Calculations on Ba3Se2S [#15] with r2SCAN+rVV10 yield an E(VB) − E(VB−1) of 0.00 eV.